First-principles data

With PET-OMAD-S (machine-learned potential), we obtain for PbHg2ZnTe4 (R3m) (remark: without LO-TO splitting) a highest Γ-point phonon frequency of 171 cm⁻¹.
With rVV10, we obtain for S2Se2SnTi (P-3m1) (remark: without LO-TO splitting) a highest Γ-point phonon frequency of 296 cm⁻¹.